Formula; Theory; Minimum adsorbate–surface C–Pt distance [angstrom]; Minimum adsorbate–surface I–Pt distance [angstrom]; Longest C-H bond length in the adsorbate [angstrom]; r(C–C) within the adsorbate [angstrom]; Length of the C–I bond in the adsorbed state [angstrom]
CH3CHI adsorbed on Pt(111); rev-vdW-DF2; 2.00; 2.71; 1.11; 1.50; 2.36